Simulation summary

## a-Ga-Zn-O (cation ratio Ga:Zn = 1:5), Ga atom (neighbours O at 1.90, 1.91, 1.92, 1.94 and 2.16 Å; nearest metal Zn at 2.75 Å; 4.41 Å from the defect) at an O vacancy (charge +1; the missing O was bonded to 1 Ga and 3 Zn; nearest metals Ga at 1.7 Å, Zn at 2.0 Å, Zn at 2.6 Å, Zn at 2.8 Å and Ga at 3.2 Å)
LAK on r2SCAN geometries results
remark: not checked against measurements; a learned potential made the glass; the isotropic part lacks core polarization; this form is never the stable one in HSE06
isotropic ⁶⁹Ga hyperfine coupling: 21.0 MHz
principal ⁶⁹Ga hyperfine value (smallest in size): 19.0 MHz
principal ⁶⁹Ga hyperfine value (middle in size): 19.1 MHz
principal ⁶⁹Ga hyperfine value (largest in size): 25.0 MHz

## amorphous InGaZnO4 generated with a cooling rate of 3 K/ps, Ga atom (neighbours O at 1.80 and 1.85 Å; H at 1.68 Å; nearest metal Zn at 2.77 Å; 1.66 Å from the defect) with the most spin in its sphere at an O vacancy holding one H (charge 0; as H on metal; the missing O was bonded to 2 In and 1 Ga; nearest metals Ga at 1.7 Å, In at 2.0 Å, In at 2.4 Å, Ga at 3.3 Å and Zn at 3.4 Å)
HSE06 on r2SCAN geometries results
remark: not checked against measurements; a learned potential made the glass; it may ionize in a larger cell; this method's Ga and In couplings were 30 to 70% too small in two measured radicals; the isotropic part lacks core polarization; this form is never the stable one in HSE06
isotropic ⁶⁹Ga hyperfine coupling: 2112 MHz
principal ⁶⁹Ga hyperfine value (smallest in size): 2036 MHz
principal ⁶⁹Ga hyperfine value (middle in size): 2042 MHz
principal ⁶⁹Ga hyperfine value (largest in size): 2257 MHz